* cubic SrF2, (110) face, slab thickness = 12.0 Å: DFT-LDA surface energy per unit area 0.71 J/m² [experimental value: SrF2 (fluorite, Fm-3m): surface energy = 0.356 J/m² (controlled cleavage)]
* wurtzite InAs, (11-20) face, slab thickness = 4.4 Å: MACE-MPA-0+D3(BJ) (machine-learned potential) surface energy per unit area 0.58 J/m² [experimental value: InAs (F-43m): surface energy = 0.43 J/m² (single crystal, (110) face, indentation)]
* rhombohedral Mg4TeSe3 (R3m, rhombohedral), (11-20) face, slab thickness = 8.7 Å: PET-OMAD-S (machine-learned potential) surface energy per unit area 0.40 J/m²
* cubic MnSe2 (Pa-3, cubic), (001) face, slab thickness = 11.6 Å: MACE-MPA-0 (machine-learned potential) (remark: not the ground state) surface energy per unit area 0.36 J/m²
* B1 ZrC, (110) face, slab thickness = 5.0 Å: DFT (PBE) surface energy per unit area 3.33 J/m² [experimental value: ZrC (Fm-3m): mean surface energy = 0.9 J/m²]
* trigonal LuY2LaO6 (P3m1, trigonal), (11-20) face, slab thickness = 5.5 Å: RPBE (remark: doubtful: it includes the strain energy of another functional's geometry) surface energy per unit area 1.13 J/m²
* tetragonal PdSi (P4/nmm, tetragonal), (100) face, slab thickness = 13.6 Å: DFT (PBE) surface energy per unit area 1.10 J/m²
* cubic HgY (Pm-3m, cubic), (110) face, slab thickness = 13.0 Å: optB88-vdW (remark: doubtful: it includes the strain energy of another functional's geometry) surface energy per unit area 1.04 J/m²
* LaSi2NbO8 (I-4m2), (100) surface, 10.3 Å film: optB88-vdW (remark: doubtful: it includes the strain energy of another functional's geometry) surface energy per unit area 0.68 J/m²
* NdMn2Si2 (I4/mmm), (100) surface, 3.9 Å film: PET-OMat-S (machine-learned potential) surface energy per unit area 1.72 J/m²
* orthorhombic Bi2Ca (Cmcm, orthorhombic), (001) face, slab thickness = 9.0 Å: PET-OMAD-S (machine-learned potential) surface energy per unit area 0.54 J/m²
* hexagonal TiS (P-6m2, hexagonal), (11-20) face, slab thickness = 8.1 Å: PET-OMat-S (machine-learned potential) surface energy per unit area 1.42 J/m²
* PdNi (R-3m), (11-20) surface, 6.6 Å film: MACE-MPA-0 (machine-learned potential) surface energy per unit area 1.69 J/m²
* trigonal MgCdSSe (P3m1, trigonal), (11-20) face, slab thickness = 6.3 Å: MACE-MPA-0 (machine-learned potential) surface energy per unit area 0.39 J/m²
* rhombohedral NbTi3CN3 (R3m, rhombohedral), (11-20) face, slab thickness = 7.6 Å: MACE-MPA-0 (machine-learned potential) surface energy per unit area 2.47 J/m²
* hexagonal Sn3Pt2 (P63/mmc, hexagonal), (0001) face, slab thickness = 13.0 Å: PET-OMAD-S (machine-learned potential) surface energy per unit area 0.84 J/m²
* HfWO4 (Cmmm), (010) surface, 13.9 Å film: DFT (PBE) (remark: doubtful: it includes the strain energy of another functional's geometry) surface energy per unit area 0.83 J/m²
* trigonal ZnCdTe2 (P3m1, trigonal), (11-20) face, slab thickness = 4.5 Å: PBE+D3(BJ) (remark: doubtful: it includes the strain energy of another functional's geometry) surface energy per unit area 0.38 J/m²
* Li6AgZn (R-3m), (10-10) surface, 6.5 Å film: PET-OMat-S (machine-learned potential) surface energy per unit area 0.63 J/m²
* tetragonal Al3As2Bi (I-4m2, tetragonal), (100) face, slab thickness = 10.4 Å: PET-OMAD-S (machine-learned potential) surface energy per unit area 0.58 J/m²
* tetragonal Zn2CaGe2 (P4/nmm, tetragonal), (100) face, slab thickness = 4.2 Å: DFT (PBEsol) surface energy per unit area 0.83 J/m²
* tetragonal In5As4Sb (I-4m2, tetragonal), (100) face, slab thickness = 8.8 Å: DFT (PBEsol) surface energy per unit area 0.50 J/m²
* tetragonal SnSiO4 (P-421m, tetragonal), (100) face, slab thickness = 6.7 Å: MACE-MPA-0 (machine-learned potential) surface energy per unit area 0.87 J/m²
* α-PbO2-type SnO2, (001) face, slab thickness = 7.9 Å: DFT-LDA surface energy per unit area 1.86 J/m²
* trigonal Al2NP (P3m1, trigonal), (11-20) face, slab thickness = 3.5 Å: DFT (PBEsol) surface energy per unit area 0.51 J/m²
* pyrite-type PtP2 (Pa-3), (001) surface, 8.5 Å film: RPBE (remark: doubtful: it includes the strain energy of another functional's geometry) surface energy per unit area 1.30 J/m²
* trigonal CoRu (P-3m1, trigonal), (10-10) face, slab thickness = 4.6 Å: SevenNet-l3i5 (machine-learned potential) surface energy per unit area 2.66 J/m²
* wurtzite GaAs (P63mc, hexagonal), (10-10) face, slab thickness = 3.5 Å: DFT-LDA (remark: doubtful: it includes the strain energy of another functional's geometry) surface energy per unit area 0.59 J/m² [experimental value: GaAs (zinc-blende, F-43m): surface energy = 0.86 J/m² ((110) face)]
* α-MoSi2 (I4/mmm, tetragonal), (110) face, slab thickness = 6.8 Å: vdW-DF-C09 surface energy per unit area 2.69 J/m²
* ThGe2 (I41/amd), (110) surface, 7.1 Å film: PET-MAD-S 1.6 (machine-learned potential) surface energy per unit area 0.82 J/m²
* monoclinic ZrO2 (P21/c, monoclinic), (010) face, slab thickness = 10.5 Å: rigid-ion Morse (force field) surface energy per unit area 3.87 J/m² [experimental value: ZrO2 (monoclinic, P21/c): mean surface energy = 1.9 J/m² (surface enthalpy, derived from calorimetric data)]
* trigonal GeSiC (P3m1, trigonal), (11-20) face, slab thickness = 8.3 Å: DFT (PBEsol) (remark: doubtful: it includes the strain energy of another functional's geometry) surface energy per unit area 0.99 J/m²